We ran DFT (r2SCAN) on migration of the sodium interstitial in zinc blende gallium phosphide (+1 charge state) and found that its barrier to long-range migration in 3D is 1.13 eV.
We ran hybrid DFT (HSE06) on BSe (boron monoselenide) [R-3m, #166] and found that its computed monolayer band gap is 3.86 eV.